With r²SCAN, we obtain for Zn2SiS2 [No. 156] an atomic volume of 19.8 Å³/atom.